Calculations on [Au(NO₃)(OH)(H₂O)₂]+ (solvent: water) (square planar, singlet, ligand bound by 1 O; ligand, in any protonation state: nitrate) with B3LYP-D4/C-PCM with no outer waters yield a distance from the most positive H to its bonded O atom of 0.979 angstrom, a zero-point vibrational energy of 212.8 kJ mol⁻¹ and a number of atoms directly bonded to the gold atom of 4.
With ωB97X-D3(BJ), we obtain for the complex of GaH₃ with AlH₂(C₂H₅) formed when GaH₂(C₂H₅) and AlH₃ exchange ligands in the gas phase (spin-zero state) a ΔS(298 K, 1 bar) relative to separated reactants of -154.6 J/(mol K), a length of the extra gallium-aluminum bond connecting the two reaction partners of 2.57 angstrom, a Mayer bond order of the additional Ga–Al bond between the two reactants of 0.38, a length of the extra gallium-hydrogen bond connecting the two reaction partners of 1.73 angstrom, a Mayer bond order of the additional Ga–H bond between the two reactants of 0.49 and a length of the extra hydrogen-aluminum bond connecting the two reaction partners of 1.76 angstrom.